| Formula | Space group | Method | Remark | Result |
|---|---|---|---|---|
| monoclinic Pt$_{10}$InSn | C2/m, no. 12 | HSE06 | - | computed band gap 0.0 eV |
| Ca3PIBr2 | P4/mmm | r2SCAN+D3(BJ)+SOC | - | volume 30 Å³/atom |
| tetragonal MgNbPt$_{2}$ | P4/mmm, no. 123 | PET-OMAD-S (machine-learned potential) | - | bulk modulus 162 GPa |
| spinel TiS$_{2}$ | - | r2SCAN | without LO-TO splitting | highest zone-center phonon 382 cm-1 |